Ca₅GaAl₂ (No. 140) by r2SCAN -> states at the Fermi level per eV per atom of its element (Ca 3d) 0.39, states at the Fermi level per eV per atom of its element (Ga 4s) 0.010, states at the Fermi level per eV per atom of its element (Ga 4p) 0.65, states at the Fermi level per eV per atom of its element (Al 3p) 0.96